DFT results

Sc2BiS in R-3m | DFT-r2SCAN | net magnetization 0.00 μB per atom
K2MgSnTe4 in I-42m | DFT-HSE06 | calculated band gap 1.62 eV
Ba2SbI in R-3m | DFT-HSE06 | calculated band gap 1.53 eV
CaPt2Zn4 in I4/mmm | DFT-r2SCAN | calculated band gap 0.00 eV